First-principles data

| Crystal | Case | Method | Remark | Standard deviation of the defect formation energy across sites (q = +1) [eV] |
|---|---|---|---|---|
| one H trapped in an O vacancy in amorphous InGaZnO4 | EF at the conduction band edge, referenced to half the total energies of O2 and H2 | DD-PBE0 | a learned potential made the glass; not checked against measurements | 0.34 |